Calculated properties

Crystal & Space group & Functional & Remark & Result \\
\hline
BiLa$_2$O$_5$ & C2, monoclinic & r2SCAN & signs depend on the cell's orientation & piezoelectric stress coefficient (e34) -0.10 C/m²; piezoelectric stress coefficient (e36) 0.19 C/m² \\
Al$_3$Li$_4$Ge$_3$O$_{12}$Br & P$\bar{4}$3n, cubic & r2SCAN & signs depend on the cell's orientation & piezoelectric stress coefficient (e14) 0.19 C/m² \\
ZnSr$_2$Sb$_2$ & Cmc2$_1$, orthorhombic & r2SCAN+rVV10 and r2SCAN & signs depend on the cell's orientation & piezoelectric stress coefficient (e15) -0.05 C/m²; piezoelectric stress coefficient (e24) -0.26 C/m²; piezoelectric stress coefficient (e31) -0.13 C/m²; piezoelectric stress coefficient (e32) -0.55 C/m²; piezoelectric stress coefficient (e33) 0.91 C/m² \\
PtSi$_3$P$_2$ & P1, triclinic & r2SCAN & signs depend on the cell's orientation & piezoelectric stress coefficient (e11) 0.02 C/m²; piezoelectric stress coefficient (e12) -0.03 C/m²; piezoelectric stress coefficient (e13) 0.04 C/m²; piezoelectric stress coefficient (e14) 0.01 C/m²; piezoelectric stress coefficient (e15) 0.03 C/m²; piezoelectric stress coefficient (e16) -0.13 C/m² \\
ZnCaOSe & P6$_3$mc, hexagonal & r2SCAN & signs depend on the cell's orientation & piezoelectric stress coefficient (e15) 0.53 C/m²; piezoelectric stress coefficient (e31) 0.63 C/m²; piezoelectric stress coefficient (e33) -0.30 C/m² \\
RbVO$_2$(SO$_4$)·3H$_2$O & P2$_1$, monoclinic & r2SCAN & signs depend on the cell's orientation & piezoelectric stress coefficient (e14) 0.04 C/m²; piezoelectric stress coefficient (e16) -0.16 C/m²; piezoelectric stress coefficient (e21) -0.03 C/m²; piezoelectric stress coefficient (e22) -0.18 C/m²; piezoelectric stress coefficient (e23) -0.21 C/m²; piezoelectric stress coefficient (e25) 0.06 C/m² \\
half-Heusler SnPdHf & F$\bar{4}$3m, cubic & r2SCAN & signs depend on the cell's orientation & piezoelectric stress coefficient (e14) 0.13 C/m² \\
AgYSeS & P2$_1$, monoclinic & r2SCAN & signs depend on the cell's orientation & piezoelectric stress coefficient (e14) 0.36 C/m²; piezoelectric stress coefficient (e16) -0.01 C/m²; piezoelectric stress coefficient (e21) -0.03 C/m²; piezoelectric stress coefficient (e22) -0.04 C/m²; piezoelectric stress coefficient (e23) 0.18 C/m²; piezoelectric stress coefficient (e25) -0.08 C/m² \\
AgAlS2 & Pna21 & r2SCAN & signs depend on the cell's orientation & piezoelectric stress coefficient (e15) 0.16 C/m²; piezoelectric stress coefficient (e24) 0.18 C/m²; piezoelectric stress coefficient (e31) 0.21 C/m²; piezoelectric stress coefficient (e32) 0.17 C/m²; piezoelectric stress coefficient (e33) -0.35 C/m² \\
CuLaO$_3$ & Ama2, orthorhombic & r2SCAN & signs depend on the cell's orientation & piezoelectric stress coefficient (e15) -0.26 C/m²; piezoelectric stress coefficient (e24) -0.06 C/m²; piezoelectric stress coefficient (e31) -0.26 C/m²; piezoelectric stress coefficient (e32) -0.33 C/m²; piezoelectric stress coefficient (e33) -0.25 C/m² \\
BeCdSe$_2$ & Pmc2$_1$, orthorhombic & r2SCAN & signs depend on the cell's orientation & piezoelectric stress coefficient (e15) -0.08 C/m²; piezoelectric stress coefficient (e24) -0.09 C/m²; piezoelectric stress coefficient (e31) -0.07 C/m²; piezoelectric stress coefficient (e32) -0.13 C/m²; piezoelectric stress coefficient (e33) 0.10 C/m² \\
VLaN$_3$ & P1, triclinic & r2SCAN & signs depend on the cell's orientation & piezoelectric stress coefficient (e21) 0.79 C/m²; piezoelectric stress coefficient (e22) 2.34 C/m²; piezoelectric stress coefficient (e23) 0.47 C/m²; piezoelectric stress coefficient (e24) -0.42 C/m²; piezoelectric stress coefficient (e25) -0.33 C/m²; piezoelectric stress coefficient (e26) -0.57 C/m² \\
FeTiO3 & P1 & r2SCAN+U and HSE06 & signs depend on the cell's orientation & piezoelectric stress coefficient (e21) 0.07 C/m²; piezoelectric stress coefficient (e22) 0.30 C/m²; piezoelectric stress coefficient (e23) -0.06 C/m²; piezoelectric stress coefficient (e24) 0.06 C/m²; piezoelectric stress coefficient (e25) 0.03 C/m²; piezoelectric stress coefficient (e26) 0.17 C/m² \\
Fe$_2$Sr$_2$O$_5$ & Ima2, orthorhombic & r2SCAN+U and HSE06 & signs depend on the cell's orientation & piezoelectric stress coefficient (e15) -0.48 C/m²; piezoelectric stress coefficient (e24) -0.06 C/m²; piezoelectric stress coefficient (e31) -0.61 C/m²; piezoelectric stress coefficient (e32) -0.15 C/m²; piezoelectric stress coefficient (e33) 0.30 C/m² \\
Li3VO4·8H2O & P1 & r2SCAN+rVV10 and r2SCAN & signs depend on the cell's orientation & piezoelectric stress coefficient (e31) -0.03 C/m²; piezoelectric stress coefficient (e32) -0.02 C/m²; piezoelectric stress coefficient (e33) -0.07 C/m²; piezoelectric stress coefficient (e34) -0.06 C/m²; piezoelectric stress coefficient (e35) 0.06 C/m²; piezoelectric stress coefficient (e36) 0.01 C/m² \\
PtP$_2$S$_6$ & C2, monoclinic & r2SCAN+rVV10 and r2SCAN & signs depend on the cell's orientation & piezoelectric stress coefficient (e34) 0.01 C/m²; piezoelectric stress coefficient (e36) 0.00 C/m² \\
Hg$_2$MgSe$_3$ & Imm2, orthorhombic & r2SCAN+rVV10 and r2SCAN & signs depend on the cell's orientation & piezoelectric stress coefficient (e15) -0.32 C/m²; piezoelectric stress coefficient (e24) 0.32 C/m²; piezoelectric stress coefficient (e31) -0.38 C/m²; piezoelectric stress coefficient (e32) 0.30 C/m²; piezoelectric stress coefficient (e33) 0.07 C/m² \\
WSrON$_2$ & P1, triclinic & r2SCAN & signs depend on the cell's orientation & piezoelectric stress coefficient (e21) -1.11 C/m²; piezoelectric stress coefficient (e22) 1.95 C/m²; piezoelectric stress coefficient (e23) -0.44 C/m²; piezoelectric stress coefficient (e24) -2.14 C/m²; piezoelectric stress coefficient (e25) -0.23 C/m²; piezoelectric stress coefficient (e26) -0.29 C/m² \\
MgNa$_2$GeO$_4$ & Pc, monoclinic & r2SCAN & signs depend on the cell's orientation & piezoelectric stress coefficient (e11) -0.91 C/m²; piezoelectric stress coefficient (e12) 0.35 C/m²; piezoelectric stress coefficient (e13) 0.49 C/m²; piezoelectric stress coefficient (e15) 0.07 C/m²; piezoelectric stress coefficient (e24) -0.04 C/m²; piezoelectric stress coefficient (e26) 0.31 C/m² \\
CuBaF$_4$ & Cmc2$_1$, orthorhombic & r2SCAN and HSE06 & signs depend on the cell's orientation & piezoelectric stress coefficient (e15) 0.03 C/m²; piezoelectric stress coefficient (e24) 0.39 C/m²; piezoelectric stress coefficient (e31) -0.07 C/m²; piezoelectric stress coefficient (e32) -0.02 C/m²; piezoelectric stress coefficient (e33) -0.59 C/m² \\
Th3P4 & I-43d & r2SCAN & signs depend on the cell's orientation & piezoelectric stress coefficient (e14) -0.49 C/m² \\
CuAu-I AlInAs$_2$ & - & r2SCAN+rVV10 and r2SCAN & signs depend on the cell's orientation & piezoelectric stress coefficient (e15) 0.04 C/m²; piezoelectric stress coefficient (e31) 0.03 C/m² \\
BaCu2SnSeS3 & P1 & r2SCAN+rVV10 and r2SCAN & signs depend on the cell's orientation & piezoelectric stress coefficient (e21) 0.16 C/m²; piezoelectric stress coefficient (e22) -0.11 C/m²; piezoelectric stress coefficient (e23) 0.09 C/m²; piezoelectric stress coefficient (e24) -0.14 C/m²; piezoelectric stress coefficient (e25) 0.04 C/m²; piezoelectric stress coefficient (e26) 0.08 C/m² \\
Zn$_2$SiSe$_4$ & I$\bar{4}$2m, tetragonal & r2SCAN & signs depend on the cell's orientation & piezoelectric stress coefficient (e14) 0.05 C/m²; piezoelectric stress coefficient (e36) 0.11 C/m² \\